First-principles data

Compound; Symmetry; Case; Functional; Strain energy Es [meV per atom]; Average in-plane stress (tensile positive) [GPa]
BaAg2TiF8; P2/m; +1.5% biaxial strain in the (100) plane; PBEsol; 1.347; 0.981